DFT results

CHCCHCHO on the (100) surface of rhodium
functional: rev-vdW-DF2
shortest bond from adsorbate C to surface Rh: 2.04 Å
shortest bond from adsorbate O to surface Rh: 2.02 Å
longest C-H bond length within the adsorbate: 1.10 Å
longest C-C bond length within the adsorbate: 1.45 Å
C-O bond length within the adsorbate: 1.38 Å